DFT results

Crystal & Symmetry & Functional & Remark & Energy of formation [eV/atom] \\
\hline
MnFeCo6 & Cmmm & GGA-PBEsol & doubtful & 0.1 \\
Mn2Co4GeSb & P4/mmm & HSE & doubtful: it includes the strain energy of another functional's geometry & -0.2 \\
CaZnCdWO$_6$ & No. 146 & GGA-PBEsol & - & -2.1 \\
HfSeI$_2$ & No. 160 & LDA & doubtful: it relaxed to a cell whose proportions differ from the given one's by over 8% & -0.7 \\
TaCu3 & Fm-3m & r²SCAN & - & 0.1 \\
UAuAs2 & P4/nmm & HSE & doubtful: it includes the strain energy of another functional's geometry & -0.7 \\
Ag7Al & I4/mmm & r²SCAN & - & 0.0 \\
BaCu$_2$TiS$_4$ (barium copper titanium sulfide) & No. 23 & LDA & doubtful: it includes the strain energy of another functional's geometry & -1.1 \\
Ni$_2$RuTaO$_6$ (nickel ruthenium tantalum oxide) & No. 146 & r²SCAN & - & -1.7 \\
barium platinate & Cmcm & MACE-MPA-0+D3(BJ) (machine-learned potential) & - & -1.6 \\
intermetallic Fe$_4$Co$_6$Pd$_5$Pt & No. 2 & GGA-PBEsol & doubtful: the cells may differ in a second way, such as a distortion that only some of them made, so their differences needn't come from the stated change & 0.1 \\
B13O2 & R-3m & r²SCAN & - & -0.1 \\
intermetallic U$_2$W & No. 139 & HSE & - & 0.2 \\
Bi2CN2O2 & P-3m1 & vdW-DF-C09 & - & -0.6 \\
intermetallic W$_2$CoNiAl$_4$ & No. 123 & LDA & doubtful: it includes the strain energy of another functional's geometry & -0.3 \\
intermetallic Ti$_3$Co$_{13}$ & No. 187 & GGA-PBEsol & - & -0.2 \\
BaIr$_2$B$_2$ (barium iridium boride) & No. 139 & RPA@r²SCAN & - & -0.5 \\
Tl2WBr6 & Fm-3m & BEEF-vdW & - & -0.8 \\
Sc$_4$SbTe$_3$ & No. 25 & r²SCAN-L & doubtful: it includes the strain energy of another functional's geometry & -1.2 \\
LaScRh$_2$Te$_2$ (lanthanum scandium rhodium telluride) & No. 115 & PET-OMat-S (machine-learned potential) & - & -1.1 \\
intermetallic MnFe$_2$Pb$_3$ & No. 65 & PET-OMat-S (machine-learned potential) & - & 0.3 \\
MgCdZn$_2$O$_4$ (magnesium cadmium zinc oxide) & No. 25 & rSCAN & doubtful: it includes the strain energy of another functional's geometry & -1.8 \\
HfFeSi (hafnium iron silicide) & No. 129 & MACE-MPA-0 (machine-learned potential) & - & -0.7 \\
Ca4PbBi2O2 & Pmm2 & AM05 & - & -1.6 \\